hexagonal PtNi5 in #189 was studied in WC, where its net magnetic moment equals 0.59 μB per atom.
L12 TiCo3 (uniaxial [111] strain of -0.75%) was studied in LDA, where its density of states within about 0.2 eV of the Fermi level equals 1.414 states/eV per atom, its mean Fermi velocity equals 2.327 10⁵ m/s and its largest spin moment on one atom equals 0.000 μB.
PtNi2Ge in I-4m2 was studied in r2SCAN, where its volume equals 12.5 Å³ per atom.
V3W2C2N3 in R3m was studied in r2SCAN, where its volume equals 9.4 Å³ per atom.